Simulation summary

| compound | system | functional | remark | adsorption energy E$_{ads}$ (negative = exothermic) [eV] |
|---|---|---|---|---|
| HfCl$_4$ on α-cristobalite SiO$_2$(101) with 4.9 Si-CH$_3$/nm² | molecular adsorption, coverage 0.61 nm⁻² | r²SCAN+rVV10 | not checked against measurements | -0.32 |